formula; space group; system; theory; remark; total magnetization of the cell [Bohr magnetons]; maximum site-projected spin moment [Bohr magnetons]
MnAg2F6; #12; oxygen substituting for fluorine (site 2 of 2), 16.7% O substitution; GGA-PBEsol; -; 2; 2.119
scheelite-type WSrO4; -; scandium substituting for tungsten, sublattice concentration 1/10; r²SCAN; -; 3; 0.836
Nb2TiZnO8; #3; neutral titanium-on-niobium antisite (6-fold site), supercell of 24 atoms; GGA-PBEsol; -; 1; 0.376
Ta6BaO16; #38; ruthenium substituting for tantalum (site 4 of 4), 16.7% Ru substitution; DD-PBE0; doubtful: the moment doesn't fit the electron count, so bands are partly filled on this k-mesh; 1.665; 1.099